| compound | space group | functional | result |
|---|---|---|---|
| Cs<sub>2</sub>CdS<sub>2</sub> | Ibam | MACE-MPA-0 (machine-learned potential) | bulk modulus B<sub>0</sub> 20 GPa |
| AgCuZn<sub>2</sub> | P6<sub>3</sub>/mmc | r2SCAN | near-Fermi-level density of states (DOS, window half-width ≈ 0.2 eV) 0.348 states/eV per atom |